DFT results

Crystal & Symmetry & Case & Functional & Work function [eV] \\
\hline
MgAg2Zn & Fm-3m & (110) surface & r2SCAN+rVV10 & 4.40 \\
Mn2Pd9Tl & P4/mmm & (113) surface & DFT (r2SCAN) & 4.67 \\
YSn2 & Cmcm & (150) surface & DFT (r2SCAN) & 4.03 \\
Mn3Si4 & I4/mmm & (112) surface & DFT (r2SCAN) & 4.87 \\
Fe5Al6 & Immm & (114) surface & DFT (r2SCAN) & 4.34 \\
HfNi4Au & F-43m & (100) surface, treated as non-magnetic & DFT (r2SCAN) & 4.90 \\
ZnMoN2 & P63mc & (10-10) surface & r2SCAN+rVV10 & 4.92 \\
Sr2Te & R-3m & (10-17) surface & r2SCAN+rVV10 & 2.75 \\